{"compound": "tetragonal MoO3", "space_group": "P4/nmm, No. 129", "method": "DFT-PBEsol", "E_f [eV/atom]": -1.98, "experiment": "MoO3 (molybdite, Pnma): formation enthalpy -745.2 kJ/mol, or -1.931 eV/atom (298 K)"}